r2SCAN+rVV10 predicts that Si-alloyed polar Pca2₁ HfO2 with Si on 6.25% of cation sites ((001) layer biaxially strained by 0%, one Hf30Si2O64 quasirandom cell, no configurational averaging) has a mean Born effective charge of Si of 4.36 e, a mean Born effective charge of Hf of 5.18 e and a mean Born effective charge of O of -2.56 e.